Simulation summary

Calculations on a La-for-Hf substitution adjacent to an In-for-Hf substitution (La_Hf–In_Hf) in baddeleyite-type hafnium oxide with hybrid DFT (HSE06) (remark: the host may rearrange around In_Hf–La_Hf(0)) yield a binding energy (In_Hf^0 + La_Hf^0 -> (In_Hf–La_Hf)^0, positive = bound) of 1.23 eV.